Calculated properties

## trigonal HgPbBaCl6 in P-31c
r2SCAN+rVV10 results
5p-projected electron count per Ba site in the occupied bands: 6.0
mean energy of the filled barium 5p states measured from the valence band edge: -11.09 eV
6s-projected electron count per Pb site in the occupied bands: 2.0
mean energy of the filled lead 6s states measured from the valence band edge: -5.57 eV
6p-projected electron count per Pb site in the occupied bands: 1.2
5d-projected electron count per Hg site in the occupied bands: 10

## orthorhombic Fe2Ti4Si5 in Ibam
DFT (r2SCAN) results
partial DOS of Ti 3d states at EF per eV and Ti atom: 0.75
partial DOS of Fe 3d states at EF per eV and Fe atom: 0.60
partial DOS of Si 3p states at EF per eV and Si atom: 0.12

## orthorhombic AlAgY in Pnma
DFT (r2SCAN) results
reflectivity at 450 nm: 44 %
reflectivity at 550 nm: 49 %
reflectivity at 633 nm: 54 %
reflectivity at 650 nm: 55 %

## tetragonal Bi2Mn3Ba2O2 in I4/mmm
DFT (r2SCAN) results
dNN(Mn–O): 2.19 Å
dNN(Ba–O): 2.78 Å
dNN(Mn–Bi): 2.81 Å